Computed values

PBEsol gives a (10-12) slab of Ta5N6 in P63/mcm a work function φ of 3.53 eV.

r2SCAN+rVV10 predicts that the (110) surface of Ti2CuSb3 in P-4m2 has a work function φ of 4.71 eV.

r2SCAN predicts that a (1 0 0) slab of AlNiTa4 in P4/mcc (without spin polarization) has a work function φ of 4.26 eV.

r2SCAN predicts that a (0 1 0) slab of Pd2Sr3P3 in Cmcm has a work function φ of 3.10 eV.

r2SCAN gives a (0 1 1) slab of ZrHfO in P21/c a work function φ of 2.75 eV.

As measured, Li (Im-3m) has a work function of 2.87 eV. r2SCAN gives a (01-15) slab of 9R Li a work function φ of 3.15 eV.

r2SCAN+rVV10 gives a (10-14) slab of Sn2CdAs2 in R-3m a work function φ of 4.56 eV.

r2SCAN gives a (3 3 1) slab of Heusler SnTiCo2 in Fm-3m a work function φ of 3.87 eV.

As measured, Ni2Si (Pnma) has a work function of 4.94 eV. r2SCAN predicts that a (1 1 4) slab of Ni2Si in I4/mmm (without spin polarization) has a work function φ of 4.94 eV.

r2SCAN+rVV10 gives a (1 1 1) slab of Cu2LaSb2 in P4/nmm a work function φ of 3.83 eV.

r2SCAN predicts that the (131) surface of LaGeH in Cmcm has a work function φ of 2.93 eV.

r2SCAN gives a (2 1 0) slab of Ir3NiSi2 in P-4m2 (without spin polarization) a work function φ of 5.04 eV.

r2SCAN predicts that the (110) surface of Co9Si4B2 in I-42m has a work function φ of 5.00 eV.

r2SCAN predicts that the (101) surface of TiSb2 in I4/mcm has a work function φ of 4.31 eV.

r2SCAN predicts that a (3 1 -1) slab of Al2Zr4S in C2/m has a work function φ of 3.94 eV.

r2SCAN gives a (2 1 0) slab of Zr5Ge4 in P41212 a work function φ of 3.80 eV.